{"formula": "potassium niobate (KNbO3)", "sg": "P4mm, #99", "xc": "DD-RSH-CAM", "optical absorption threshold at 10 per micron [eV]": 4.822, "reflectance at 589 nm [%]": 12.94, "n(589 nm)": 2.123, "extinction coefficient κ (λ = 589 nm)": 0.000, "n(193 nm)": 2.817, "extinction coefficient κ (λ = 193 nm)": 1.066, "expt.": "KNbO3 (Amm2): refractive index 2.3"}
{"formula": "BCPt6Sr2", "sg": "P4mm, #99", "case": "1/1 superlattice", "xc": "vdW-DF3-opt1", "remark": "doubtful: it includes the strain energy of another functional's geometry", "ΔHf [eV atom⁻¹]": -0.46}
{"formula": "Cd2HgMgSe4", "sg": "P2221, #17", "case": "2/2 superlattice", "xc": "DFT (r2SCAN)", "orientationally averaged effective hole mass (harmonic average) [m₀]": 0.277}
{"formula": "CaGe2O6Sr", "sg": "Pmma, #51", "case": "2/2 superlattice", "xc": "hybrid DFT (HSE06)", "ΔHf [eV atom⁻¹]": -2.26}
{"formula": "Cl2HfI4Zr", "sg": "C2, #5", "case": "1/1 superlattice", "xc": "r2SCAN+D3(BJ)", "remark": "doubtful: the cell's symmetry or starting geometry may have kept it from a lower structure", "calculated bandgap [eV]": 0.00}
{"formula": "NbNi", "sg": "P4/mmm", "xc": "WC", "density of states N(E) averaged over approximately EF ± 0.4 eV [states/eV per atom]": 0.901}
{"formula": "Cu4InLi", "sg": "F-43m, #216", "xc": "PET-MAD-S 1.6 (machine-learned potential)", "ΔHf [eV atom⁻¹]": -0.10}
{"formula": "Sc6Ru4FeCo", "sg": "P4/mmm", "case": "2 + 2 superlattice", "xc": "MACE-MPA-0 (machine-learned potential)", "V/N [Å^3/atom]": 16.3}
{"formula": "AuInGeSe2S2", "sg": "C2", "case": "1 + 1 superlattice", "xc": "SevenNet-l3i5 (machine-learned potential)", "maximum zone-centre vibrational frequency of the computational cell [cm^-1]": 329.3}
{"formula": "CuRuAl2", "sg": "P4/mmm", "case": "2 + 2 superlattice", "xc": "hybrid DFT (HSE06)", "density of states N(E) averaged over approximately EF ± 0.4 eV [states/eV per atom]": 0.212}
{"formula": "Nb2S", "sg": "P4/nmm", "xc": "GAM", "density of states N(E) averaged over approximately EF ± 0.4 eV [states/eV per atom]": 0.585}
{"formula": "Au2V", "sg": "Immm, #71", "xc": "DFT (PBEsol)", "total magnetic moment per atom [Bohr magnetons per atom]": 0.55}